## LiBSe2 in I-42d
HSE06 results
density ρ: 4.153 g/cm^3
nearest-neighbor distance averaged over all atoms: 2.184 Å
unit-cell edge length a: 5.649 Å
c lattice constant: 8.806 Å
average distance from the Li site to its 4 nearest neighbors: 2.532 Å

## orthorhombic ordered In$_{0.75}$Al$_{0.25}$As in Cmmm
GGA-PBEsol results
density ρ: 6.463 g/cm^3
nearest-neighbor distance averaged over all atoms: 2.721 Å
unit-cell edge length a: 7.913 Å
unit-cell parameter b: 11.14 Å
c lattice constant: 3.911 Å
average distance from the As site to its 6 nearest neighbors: 2.786 Å

## YSc2In2N5 in C2/c
r²SCAN results
density ρ: 6.297 g/cm^3
nearest-neighbor distance averaged over all atoms: 2.264 Å
unit-cell edge length a: 5.673 Å
unit-cell parameter b: 16.56 Å
c lattice constant: 5.673 Å
∠(a, c) of the conventional cell: 108.7 degrees

## orthorhombic Nb$_{2}$PtW$_{3}$ in Cmmm
r²SCAN results
density ρ: 15.72 g/cm^3
nearest-neighbor distance averaged over all atoms: 2.750 Å
unit-cell edge length a: 4.411 Å
unit-cell parameter b: 13.22 Å
c lattice constant: 3.378 Å
d$_{avg}$ (W site to first-shell neighbours): 2.919 Å

## monoclinic ordered WAl$_{0.5}$In$_{0.5}$S$_{4}$ in C2/m, C2/m chemical order, 100% hetero-pairs
HSE06 results
density ρ: 5.210 g/cm^3
nearest-neighbor distance averaged over all atoms: 2.343 Å
unit-cell edge length a: 15.61 Å
unit-cell parameter b: 6.853 Å
c lattice constant: 11.51 Å
∠(a, c) of the conventional cell: 127.5 degrees

## orthorhombic Al$_{5}$Cu$_{6}$Ti in Cmmm
r²SCAN results
density ρ: 5.925 g/cm^3
nearest-neighbor distance averaged over all atoms: 2.538 Å
average distance from the Ti site to its 14 nearest neighbors: 2.768 Å

## rhombohedral C$_{5}$Ta$_{4}$W in R3m
r²SCAN results
density ρ: 12.09 g/cm^3
nearest-neighbor distance averaged over all atoms: 2.077 Å
unit-cell edge length a: 3.590 Å
c lattice constant: 35.72 Å
average distance from the Ta site to its 4 nearest neighbors: 2.109 Å

## orthorhombic HfK$_{2}$Se$_{4}$Sn in Imma
r²SCAN results
density ρ: 5.140 g/cm^3
nearest-neighbor distance averaged over all atoms: 2.869 Å
unit-cell edge length a: 8.205 Å
unit-cell parameter b: 8.963 Å
c lattice constant: 12.15 Å

## BaBi2O6 in C2/c
r²SCAN results
density ρ: 6.896 g/cm^3
nearest-neighbor distance averaged over all atoms: 2.177 Å
unit-cell edge length a: 7.969 Å
unit-cell parameter b: 19.34 Å
c lattice constant: 5.696 Å
∠(a, c) of the conventional cell: 134.4 degrees

## cubic InMo$_{4}$Ti in F-43m
r²SCAN results
density ρ: 8.816 g/cm^3
nearest-neighbor distance averaged over all atoms: 2.774 Å
unit-cell edge length a: 7.439 Å
average distance from the Mo site to its 6 nearest neighbors: 2.630 Å

## Ba2RhAu in R3m
r²SCAN results
density ρ: 6.124 g/cm^3
nearest-neighbor distance averaged over all atoms: 3.003 Å
unit-cell edge length a: 4.610 Å
c lattice constant: 25.39 Å
average distance from the Rh site to its 3 nearest neighbors: 2.662 Å

## monoclinic ordered Y$_{2}$Ga$_{0.5}$Al$_{0.5}$N$_{3}$ in C2/m
HSE06 results
density ρ: 5.811 g/cm^3
nearest-neighbor distance averaged over all atoms: 2.229 Å
unit-cell edge length a: 5.819 Å
unit-cell parameter b: 9.740 Å
c lattice constant: 5.821 Å
∠(a, c) of the conventional cell: 111.7 degrees